Computed values

According to r²SCAN with spin–orbit coupling, ZrGeTeSe3 (#36) has a r2SCAN gap with the coupling of 0.90 eV.
At the r2SCAN level, Zr4Os2C (#227) shows a nearest neighbours (Zr–C) of 2.33 Å and a nearest neighbours (Zr–Os) of 2.70 Å.